Calculated properties

One impact of a neutral 15 eV He atom on W(100) without adsorbates (incident along the normal, on a line that passes 1.08 Å from W at the top and 1.44 Å from W 1.5 Å below the top, slab at 0 K) was studied in r2SCAN molecular dynamics (remark: not checked against measurements; one trajectory, not a mean), where its kinetic energy of the reflected He equals 12.30 eV, its share of its energy that the reflected He keeps equals 82.0 %, its exit angle of the reflected He (from the normal) equals 29 degrees and its scattering angle of the reflected He (from its incident direction) equals 151 degrees.